Calculated properties

Formula & Theory & Remark & Result \\
\hline
Si(110)/NiSi interface, with Au segregation & r2SCAN with HSE06 band edges & this method failed its lab check & electron Schottky barrier 0.59 eV; hole Schottky barrier 0.53 eV \\
hexagonal MoSe2(0001)/tetragonal Ag2ZnSnS4(001) stack & r2SCAN+rVV10 & - & work of separation 0.41 J/m²; shortest interatomic distance across the interface 2.72 Å; interface dipole barrier -0.47 eV \\